We ran hybrid DFT (HSE06) on a C vacancy near the interface of nitrided SiO2 on the polar faces of 4H-SiC (1.3 Å into the 4H-SiC from interface 1, the Si face, (0001), of 4H-SiC against nitrided SiO2, at a site bonded to 4 Si) (remark: one site in one model; the defect moves or rebonds away from this site; this method missed its lab check; includes rebonding) and found that its vertical level above valence band of 4H-SiC (charge +1 to 0) is 2.72 eV, its relaxation energy after the vertical transition (charge +1 to 0) is 0.82 eV, its vertical level above valence band of 4H-SiC (charge 0 to +1) is 0.64 eV, its relaxation energy after the vertical transition (charge 0 to +1) is 1.26 eV and its mass-weighted displacement ΔQ between the charge states (+1/0) is 11.5 amu^½ Å.